DFT results

| Crystal | Case | Method | Remark | Core-level Ir 4f7/2 binding energy (from the Fermi level, calibrated to one measured line) [eV] | Core-level Ir 4f7/2 binding-energy shift (relative to the substrate's own line) [eV] | Initial-state part of the Ir 4f7/2 shift (relative to the substrate's own line) [eV] | Final-state (screening) part of the Ir 4f7/2 shift (relative to the substrate's own line) [eV] |
|---|---|---|---|---|---|---|---|
| bare Ir(111) | surface Ir atom (bonded to 9 Ir, and to N of the adsorbate; 0.2 Å above the adsorbate-free surface's top heavy atom) beside reacted ZrCp(NMe2)3 (split into C9H17N2Zr (on Ir) and C2H6N (on Ir)), coverage 0.98 per nm² | r2SCAN ΔSCF on r2SCAN+rVV10 geometries | its lab check passed, but had no case like this; other products may be lower | 60.92 | 0.11 | 0.03 | 0.08 |